First-principles data

We ran transition-state theory on optB88-vdW//r2SCAN+rVV10 on the reaction O-H* + HfI4 → O-HfI3* + HI on amorphous HfO2 with 6.7 OH per nm² (1.19 nm² cell, gas at 10 Pa) (remark: r2SCAN+rVV10 missed its lab check on sticking probabilities; one patch of a glass that a learned potential made; with estimated vibrations) and found that its log10 of the net rate per site in s⁻¹, ignoring competing reactions (150 °C) is 4.0, its log10 of the net rate per site in s⁻¹, ignoring competing reactions (250 °C) is 3.9, its log10 of the net rate per site in s⁻¹, ignoring competing reactions (350 °C) is 3.9 and its log10 of the net rate per site in s⁻¹, ignoring competing reactions (450 °C) is 3.9.
When the reaction MoO2Cl2 → MoO2Cl* + Cl* at a full inhibitor layer of (dimethylamino)trimethylsilane (bound by SiMe3(NMe2) → SiC5H14N* + ½ H2; 1.9 per nm²), less one molecule per cell, on clean Ru(0001) surface (1.57 nm² cell, gas at 10 Pa) is calculated with transition-state theory on optB88-vdW//r2SCAN+rVV10 (remark: not checked against measurements; an upper limit; with estimated vibrations), the log10 of the net rate per site in s⁻¹, ignoring competing reactions (250 °C) is 4.2, the log10 of the net rate per site in s⁻¹, ignoring competing reactions (400 °C) is 4.2 and the log10 of the net rate per site in s⁻¹, ignoring competing reactions (550 °C) is 4.1.
We ran transition-state theory on rev-vdW-DF2//r2SCAN+rVV10 on the reaction SiMe3(NHSiMe3) → hmds* + H* (by N-H scission; SiMe3(NHSiMe3) = hexamethyldisilazane) on clean Mo(110) surface (1.12 nm² cell, gas at 10 Pa) (remark: this method missed its lab check on sticking probabilities; assumes that the H is carried off; with estimated vibrations) and found that its log10 of the net rate per site in s⁻¹, ignoring competing reactions (150 °C) is 0.7, its log10 of the net rate per site in s⁻¹, ignoring competing reactions (250 °C) is 0.1, its log10 of the net rate per site in s⁻¹, ignoring competing reactions (350 °C) is -0.2 and its log10 of the net rate per site in s⁻¹, ignoring competing reactions (450 °C) is -0.4.
We ran transition-state theory on HSE06-D3(BJ)//r2SCAN+rVV10 on the reaction [C11H19O2]* + RuO4 → [C11H19O2]O2RuO2* at a full inhibitor layer of 2,2,6,6-tetramethyl-3,5-heptanedione (enol) (bound by Hthd + NH2* → C11H19O2* + NH3; 1.7 per nm²) on NH$_2$/NH-terminated amorphous Si$_3$N$_4$ (4.3 NH$_2$/nm², 4.3 NH/nm²) (1.16 nm² cell, gas at 10 Pa) (remark: not checked against measurements; its edge-sharing tetrahedra may be unusually reactive; its electronic state is in doubt; one patch of a glass that a learned potential made; the product can fall back, so it assumes a further step that takes 1 s; the slab has a lower form; with estimated vibrations) and found that its log10 of the net rate per site in s⁻¹, ignoring competing reactions (150 °C) is -7.3, its log10 of the net rate per site in s⁻¹, ignoring competing reactions (250 °C) is -5.9 and its log10 of the net rate per site in s⁻¹, ignoring competing reactions (350 °C) is -5.0.
When the reaction Hf(NMe2)4 → Hf(NMe2)3* + NMe2* (Hf(NMe2)4 = tetrakis(dimethylamido)hafnium) at a full inhibitor layer of methoxytrimethylsilane (bound by SiMe3(OMe) → SiC4H11O* + ½ H2; 2.7 per nm²) on bare W(110) (1.48 nm² cell, gas at 10 Pa) is calculated with transition-state theory on optB88-vdW//r2SCAN+rVV10 (remark: not checked against measurements; the inhibitors move aside, over an unknown barrier; the product can fall back, so it assumes a further step that takes 1 s; with estimated vibrations), the log10 of the net rate per site in s⁻¹, ignoring competing reactions (150 °C) is -25.7, the log10 of the net rate per site in s⁻¹, ignoring competing reactions (250 °C) is -22.2 and the log10 of the net rate per site in s⁻¹, ignoring competing reactions (350 °C) is -21.0.
We ran transition-state theory on ωB97M-V//r2SCAN+rVV10 on the reaction O-H* + PH2(tBu) → O-PH(tBu)* + H2 (PH2(tBu) = (tert-butyl)phosphine) on a-SiO$_2$ slab with 4.1 surface OH per nm² (1.45 nm² cell, gas at 10 Pa) (remark: r2SCAN+rVV10 missed its lab check on sticking probabilities; one patch of a glass that a learned potential made; the slab has a lower form; with estimated vibrations) and found that its log10 of the net rate per site in s⁻¹, ignoring competing reactions (150 °C) is -27.7, its log10 of the net rate per site in s⁻¹, ignoring competing reactions (250 °C) is -22.7, its log10 of the net rate per site in s⁻¹, ignoring competing reactions (350 °C) is -19.2 and its log10 of the net rate per site in s⁻¹, ignoring competing reactions (450 °C) is -16.7.
When the reaction Mo(cht)(CO)3 → C10H7MoO3* + H* (by C-H scission, on the surface's metal atoms; Mo(cht)(CO)3 = tricarbonyl(cycloheptatriene)molybdenum) at a full inhibitor layer of butylphosphonic acid (bound by BuPO3H2 → PC4H10O3* + ½ H2; 5.6 per nm²) on pristine TiN(100) (1.78 nm² cell, gas at 10 Pa) is calculated with transition-state theory on r2SCAN+rVV10 (remark: not checked against measurements; a surface atom is drawn up, over an unknown barrier; from a constrained structure, not a true saddle; its electronic state is in doubt; the final products' energy is unknown; with estimated vibrations), the log10 of the net rate per site in s⁻¹, ignoring competing reactions (150 °C) is -113.9, the log10 of the net rate per site in s⁻¹, ignoring competing reactions (250 °C) is -92.8 and the log10 of the net rate per site in s⁻¹, ignoring competing reactions (350 °C) is -78.4.
We ran transition-state theory on r2SCAN+rVV10 on the reaction C6H5FN* + H* → FC6H4NH2 at a full inhibitor layer of FC6H4NH2 (bound by FC6H4NH2 + OH* → C6H5NF* + H2O; 3.6 per nm²) on amorphous Al2O3 with 7.2 OH per nm² (1.11 nm² cell) (remark: this method missed its lab check on layers' densities and losses; one patch of a glass that a learned potential made; the loss may only thin the layer; the slab has a lower form) and found that its log10 of the net rate per site in s⁻¹, ignoring competing reactions (150 °C) is 3.6, its log10 of the net rate per site in s⁻¹, ignoring competing reactions (250 °C) is 5.7, its log10 of the net rate per site in s⁻¹, ignoring competing reactions (350 °C) is 6.9 and its log10 of the net rate per site in s⁻¹, ignoring competing reactions (450 °C) is 7.7.